{"formula": "HfSi2", "sg": "Cmcm", "case": "C49 structure, axes c < a < b, in shear on (100) along [001], other stresses relaxed", "xc": "r²SCAN", "separation of the neighboring silicon atoms pulled apart most when sheared to 0% strain [Å]": 2.580, "separation of the neighboring silicon atoms pulled apart most when sheared to 1.4% strain [Å]": 2.599, "separation of the neighboring silicon atoms pulled apart most when sheared to 3.5% strain [Å]": 2.628, "separation of the neighboring silicon atoms pulled apart most when sheared to 7% strain [Å]": 2.682, "separation of the neighboring silicon atoms pulled apart most when sheared to 10.5% strain [Å]": 2.741}